Relaxed structures from a DFT study of interstitial H in amorphous In-Si oxide (In:Si = 5:1)

They can include metastable forms and reference structures, such as a clean host or a free molecule. Learned potentials proposed many of the starting structures, and made any amorphous part.

A periodic cell (HIn50O95Si10, charge -1), relaxed in r2SCAN:
156
Lattice="12.6906 0 0 0 12.6906 0 0 0 12.6906" pbc="T T T"
In 3.402 12.021 0.146
O 9.104 6.8 0.214
O 11.695 10.704 0.221
O 3.381 1.361 0.582
In 10.776 8.288 0.629
O 9.207 9.545 0.626
In 1.85 2.908 0.744
O 9.945 3.545 0.671
In 7.728 3.578 0.704
O 5.755 2.835 0.854
O 11.892 6.515 0.87
Si 4.564 7.072 0.857
O 10.185 0.419 1.001
In 7.715 8.145 1.068
O 3.929 8.536 1.234
Si 2.55 9.351 1.242
O 0.583 4.416 1.301
In 12.323 12.549 1.288
O 3.492 6.039 1.548
In 1.305 6.358 1.458
O 6.583 9.921 1.487
O 6.013 6.951 1.578
O 2.64 10.86 1.797
O 0.627 1.587 1.89
In 11.244 4.622 1.929
O 1.341 8.515 1.971
O 8.159 1.794 2.188
Si 9.21 0.574 2.328
O 4.868 12.441 2.28
In 4.507 1.878 2.399
O 7.408 4.54 2.524
O 2.926 3.421 2.686
O 8.531 7.307 2.85
O 10.852 8.575 2.756
O 8.467 11.883 2.755
In 6.449 11.293 3.043
O 12.452 11.462 3.031
In 12.672 9.465 3.287
O 10.845 6.066 3.548
In 3.462 5.309 3.553
In 6.841 6.241 3.59
Si 9.973 7.455 3.599
In 3.343 11.655 3.64
O 10.174 0.712 3.672
In 1.25 2.447 3.744
O 12.059 3.647 3.737
O 4.824 10.026 3.734
O 1.47 6.104 3.751
In 7.344 2.955 3.874
O 2.868 1.062 4.027
O 5.571 1.986 4.183
O 3.713 7.672 4.306
O 9.21 3.628 4.428
O 5.298 5.003 4.378
O 1.802 10.496 4.645
O 6.347 8.031 4.735
Si 4.883 8.748 4.716
In 10.755 2.332 4.813
In 12.462 5.363 5.015
O 12.584 8.381 5.043
O 7.161 11.268 5.003
In 9.111 11.921 4.961
O 12.633 1.239 5.121
O 9.562 7.989 5.076
In 0.07 11.853 5.065
In 1.877 7.727 5.268
O 10.863 10.9 5.457
O 1.426 3.676 5.617
O 4.108 11.991 5.598
In 4.184 1.441 5.766
O 7.511 5.953 5.843
O 8.627 0.979 6.102
O 7.216 3.196 6.306
In 9.085 4.591 6.257
In 10.924 8.926 6.306
O 4.638 9.285 6.259
O 10.946 5.595 6.424
In 5.745 4.949 6.504
O 0.978 6.361 6.649
In 7.582 7.968 6.649
In 5.822 11.33 6.648
O 3.912 5.986 6.723
In 2.705 10.711 6.671
O 6.042 0.803 6.907
Si 7.408 1.679 6.936
In 0.582 2.087 6.943
O 10.725 2.837 6.855
O 4.504 3.224 7.02
O 0.84 11.623 7.005
O 2.304 8.689 7.148
O 2.549 1.366 7.234
In 2.243 4.798 7.269
O 7.077 9.898 7.455
O 9.334 8.566 7.743
In 4.166 7.757 7.846
O 9.99 11.998 7.978
O 11.9 9.302 8.141
O 4.08 11.46 8.146
O 0.415 3.846 8.218
O 6.192 7.169 8.209
In 10.098 1.4 8.306
O 12.215 1.031 8.444
O 9.035 4.8 8.353
In 11.146 4.824 8.391
In 0.82 7.815 8.408
In 11.985 11.474 8.369
O 7.97 1.843 8.513
Si 4.619 3.34 8.665
In 8.543 10.649 8.689
O 5.962 4.214 8.926
In 3.117 0.56 9.02
O 3.206 4.079 9.025
O 11.921 6.642 9.215
O 2.63 6.723 9.289
O 6.83 11.673 9.517
O 4.637 1.999 9.591
In 10.375 8.184 9.57
In 7.913 3.762 9.724
O 4.603 8.83 9.751
O 10.548 2.863 9.869
O 1.42 9.15 9.901
In 12.67 2.685 9.956
In 4.933 10.895 9.996
O 9.759 10.077 10.246
O 1.577 1.313 10.333
O 8.471 7.232 10.329
In 6.359 7.635 10.284
O 0.048 11.727 10.306
In 2.471 5.101 10.729
O 3.429 12.14 10.714
In 7.442 0.466 10.84
O 9.542 0.226 10.89
In 2.936 8.134 10.944
O 0.53 4.351 11.02
O 10.311 5.472 10.966
Si 0.636 0.28 11.183
O 7.982 2.444 11.444
In 12.242 6.151 11.431
O 11.641 8.257 11.385
In 0.297 9.943 11.435
H 5.728 0.79 11.539
O 7.68 5.039 11.518
Si 8.922 6.107 11.454
O 12.193 1.33 11.753
In 4.697 2.294 11.85
O 6.85 8.997 11.816
In 10.138 2.007 11.894
O 4.639 6.984 11.894
O 3.206 3.713 12.015
O 1.657 6.687 11.993
In 9.704 11.154 12.106
O 5.032 10.82 12.18
O 7.56 11.61 12.347
O 2.203 9.581 12.363
O 1.253 12.278 12.506
Si 6.523 10.392 12.626

A periodic cell (HIn50O95Si10, charge -1), relaxed in HSE06:
156
Lattice="12.6906 0 0 0 12.6906 0 0 0 12.6906" pbc="T T T"
In 3.372 12.036 0.113
O 9.055 6.793 0.207
O 11.682 10.731 0.201
O 3.42 1.355 0.603
In 10.731 8.212 0.591
O 9.209 9.514 0.639
O 9.953 3.53 0.667
In 7.741 3.582 0.71
In 1.885 2.9 0.779
O 11.896 6.486 0.818
Si 4.559 7.082 0.845
O 5.769 2.846 0.855
O 10.218 0.449 1.045
In 7.699 8.15 1.086
O 3.924 8.543 1.212
Si 2.552 9.365 1.23
O 0.614 4.419 1.277
In 12.325 12.553 1.288
In 1.296 6.368 1.418
O 3.479 6.056 1.528
O 6.568 9.916 1.513
O 5.999 6.955 1.58
O 2.68 10.87 1.78
O 0.666 1.571 1.891
In 11.282 4.59 1.886
O 1.35 8.526 1.964
O 8.171 1.797 2.201
Si 9.227 0.584 2.348
In 4.541 1.876 2.418
O 4.919 12.46 2.357
O 7.408 4.538 2.541
O 2.94 3.415 2.691
O 10.867 8.519 2.701
O 8.483 11.895 2.77
O 8.533 7.288 2.851
O 12.452 11.449 3.022
In 6.474 11.282 3.067
In 12.638 9.458 3.229
In 3.441 5.314 3.515
O 10.87 6.027 3.488
In 6.834 6.25 3.589
Si 9.998 7.411 3.568
In 3.378 11.664 3.646
O 10.166 0.73 3.702
O 12.087 3.617 3.698
O 1.471 6.115 3.73
In 1.278 2.409 3.753
O 4.844 10.027 3.767
In 7.378 2.946 3.87
O 2.914 1.075 4.034
O 5.576 2.057 4.202
O 3.694 7.698 4.34
O 5.263 5.061 4.356
O 9.22 3.613 4.47
Si 4.879 8.752 4.748
O 1.84 10.566 4.653
In 10.793 2.345 4.801
O 6.338 8.024 4.767
In 12.5 5.317 4.97
O 9.634 7.941 5.044
O 12.608 8.473 5.026
O 7.181 11.282 5.015
In 9.114 11.945 4.969
O 12.672 1.214 5.103
In 0.085 11.829 5.059
In 1.855 7.745 5.264
O 10.851 10.926 5.465
O 1.411 3.684 5.612
O 4.131 12.004 5.61
In 4.201 1.439 5.778
O 7.476 5.962 5.883
O 8.647 0.981 6.128
In 9.061 4.629 6.246
O 7.223 3.201 6.302
O 10.967 5.529 6.347
In 10.903 8.952 6.281
O 4.648 9.287 6.292
In 5.714 4.916 6.447
O 0.977 6.367 6.63
In 5.83 11.342 6.645
In 7.516 7.979 6.716
In 2.713 10.729 6.671
O 10.856 2.775 6.835
O 3.922 5.972 6.755
O 6.066 0.809 6.91
Si 7.424 1.692 6.94
In 0.558 2.079 6.939
O 4.523 3.215 7.039
O 0.834 11.602 7.002
O 2.297 8.701 7.144
O 2.542 1.381 7.232
In 2.239 4.802 7.26
O 7.097 9.945 7.47
O 9.318 8.526 7.707
In 4.134 7.752 7.862
O 10.002 12.002 8.034
O 11.869 9.306 8.117
O 4.074 11.486 8.15
O 0.434 3.839 8.221
In 10.118 1.406 8.275
O 9.113 4.735 8.332
In 11.209 4.833 8.301
O 6.155 7.234 8.261
In 0.799 7.839 8.39
In 11.998 11.476 8.366
O 12.229 1.02 8.455
O 8.003 1.861 8.499
Si 4.641 3.361 8.681
In 8.526 10.697 8.722
In 3.112 0.591 9.02
O 3.236 4.125 9.014
O 5.999 4.194 8.95
O 11.896 6.655 9.168
O 2.606 6.739 9.287
In 10.331 8.167 9.538
O 4.61 2.027 9.616
O 6.822 11.68 9.581
In 7.957 3.735 9.72
O 4.559 8.858 9.777
O 10.532 2.801 9.89
O 1.368 9.13 9.914
In 12.644 2.677 9.957
In 4.916 10.913 9.995
O 1.555 1.311 10.326
O 8.41 7.216 10.329
In 6.31 7.664 10.321
O 9.695 10.026 10.251
O 0.044 11.715 10.305
In 2.449 5.089 10.715
O 3.423 12.156 10.702
In 7.427 0.445 10.929
In 2.899 8.137 10.934
O 9.51 0.174 10.968
O 0.504 4.376 10.959
O 10.295 5.513 10.956
Si 0.619 0.277 11.174
Si 8.893 6.102 11.444
In 12.229 6.161 11.38
O 11.606 8.254 11.364
In 0.262 9.936 11.438
H 5.7 0.793 11.55
O 7.991 2.421 11.455
O 7.7 4.991 11.518
O 12.181 1.323 11.746
In 10.129 1.971 11.903
In 4.699 2.318 11.866
O 4.64 6.989 11.887
O 6.817 8.999 11.852
O 3.176 3.697 12.003
O 1.649 6.679 11.968
In 9.687 11.102 12.111
O 5.017 10.845 12.193
O 2.173 9.577 12.358
O 7.547 11.592 12.404
O 1.243 12.293 12.501
Si 6.491 10.392 12.657
